| Compound | Symmetry | Case | Theory | Result |
|---|---|---|---|---|
| rhombohedral Ti4CN3 | R-3m | neutral C_{N} (site 2 of 2), 32-atom supercell, elemental reference states | DFT (PBEsol) | formation enthalpy 1.84 eV |
| alpha-magnesium chloride | R-3m | neutral V_{Mg}, biaxially strained by +2% in the (0001) plane, cell of 36 atoms | DFT-LDA | total magnetization of the cell 2 μB; maximum local spin moment 0.281 μB |